formula & space group & theory & result \\
\hline
CrMnFe2N & P4/mmm & r2SCAN+SOC & orbital moments (spins along a, Fe) 0.059 μB \\
Rb3Np2PuS6 & C2/m & r2SCAN+rVV10 shifted to the HSE06 gap & refractive index at 589 nm (along a) 2.20; refractive index at 589 nm (along b) 2.25; refractive index at 589 nm (perpendicular to the ab plane) 2.25 \\